Simulation summary

compound, case, method, remark, result
wurtzite-structure AlN with 33.3% of its cation sites occupied by Gd, "(0001) film at -3% biaxial strain, one quasi-random Al32Gd16N48 cell, single domain", r2SCAN+rVV10, not checked against measurements, "piezoelectric constant e33 1.01 C/m²; piezoelectric constant e31 -0.89 C/m²; piezoelectric constant e15 -0.82 C/m²; piezoelectric constant e31,f of a clamped film -1.34 C/m²"
cobalt at the (001) twist boundary (Σ5) of fcc rhodium, "substituting for Rh, 2.77 solute atoms per nm²", PBEsol + Landauer transport, the same calculation in r2SCAN missed its lab check on pure metals' clean boundaries; what a magnetic solute adds depends strongly on the functional; may not be converged, specific resistance added to the clean boundary's 0.051 fΩ m²; specific resistance 0.472 fΩ m²; mean electron reflection probability 52.7 %; Landauer conductance per area 1.117 ×10¹⁵ S/m²